## Y$_{3}$AgO$_{6}$ (P$\bar{1}$, #2), neutral vacant oxygen site
DFT-r2SCAN results
change of the net moment by a vacancy: 0.00 μB

## AcI$_{3}$ (P2$_{1}$/m, #11)
r2SCAN+rVV10, from the elastic constants results
longitudinal sound speed of a polycrystal: 1.99 km/s
shear sound speed of a polycrystal: 1.22 km/s
Debye temperature from the elastic constants: 106 K

## HfSeS (P3m1)
DFT-r2SCAN results
energy of formation: -1.68 eV/atom

## Ruddlesden-Popper Sr2HfO4 (I4/mmm), (100) surface
DFT-r2SCAN results
surface energy: 1.04 J/m2

## CsRbSc4Hf6N12 (P2/m)
DFT-r2SCAN results
density: 8.64 g/cm³
energy above competing phases: 28 meV/atom
cohesive energy: 6.54 eV/atom
states at Fermi level: 0.10 per eV per atom

## NbRuAu (Pmma, #51)
DFT-r2SCAN results
energy of formation: -0.16 eV/atom

## Y$_{2}$NiN (Cmcm, #63)
DFT-r2SCAN results
density: 6.05 g/cm³
energy above competing phases: 77 meV/atom
cohesive energy: 5.51 eV/atom
states at Fermi level: 0.46 per eV per atom

## CaSc$_{4}$Al$_{6}$O$_{16}$ (C2/m, #12)
DFT-HSE06 results
theoretical least direct gap: 6.06 eV

## CrSe$_{2}$ (P$\bar{3}$m1, #164)
r2SCAN+rVV10 results
energy of formation: -0.65 eV/atom

## TiGe$_{2}$O$_{6}$ (C2/c, #15)
DFT-r2SCAN results
density: 4.15 g/cm³
energy above competing phases: 51 meV/atom
cohesive energy: 5.55 eV/atom

## RuRh$_{2}$ (P$\bar{3}$m1, #164), (0001) face
RPBE results
adsorption energy of N by RPBE: -0.09 eV
adsorption energy of O by RPBE: 0.60 eV
adsorption energy of N less that of O by RPBE: -0.69 eV

## Ni$_{2}$Pt (C2/m, #12)
DFT-r2SCAN results
density: 13.84 g/cm³
cohesive energy: 5.08 eV/atom
states at Fermi level: 0.724 per eV per atom

## BaLa2SnOS (P4/nmm)
r2SCAN+rVV10 results
density: 5.60 g/cm³
energy above competing phases: 26 meV/atom
cohesive energy: 5.56 eV/atom
states at Fermi level: 0.15 per eV per atom

## Hf$_{8}$C$_{4}$N$_{3}$ (C2/m, #12)
r2SCAN+rVV10 results
density: 13.14 g/cm³
energy above competing phases: 1 meV/atom
cohesive energy: 8.05 eV/atom
states at Fermi level: 0.21 per eV per atom

## Ba$_{6}$Sn$_{5}$O$_{16}$ (I4/mmm, #139), (001) face
DFT-r2SCAN results
ionization energy: 3.93 eV

## Cd$_{2}$NbSbO$_{7}$ (P4$_{1}$22, #91)
DFT-HSE06 results
theoretical least direct gap: 3.81 eV